Calculated properties

## CH3C(CH2)OH* → CH3C(CH)OH* + H* on Rh(211)
rev-vdW-DF2 results
remark: not checked against measurements
reaction energy (each species adsorbed separately): -0.04 eV

## conversion of adsorbed CHC(C)O and adsorbed oxygen into adsorbed CC(C)O and adsorbed OH on Mo(111)
rev-vdW-DF2 results
remark: not checked against measurements
reaction energy (each species adsorbed separately): 1.00 eV

## the reaction CH3N* → CH3* + N* on Ru(10-11)
optB88-vdW//rev-vdW-DF2 results
remark: not checked against measurements
reaction energy (each species adsorbed separately): -0.09 eV

## clean (110) facet of W, reaction Mo(C6H6)2 → C12H11Mo* + H* (by C-H scission), 1.13 nm² cell
r2SCAN+rVV10 results
remark: not checked against measurements; a structure isn't fully relaxed
reaction energy (from the separated reactants to the adsorbed products, with the surface annealed): -5.15 eV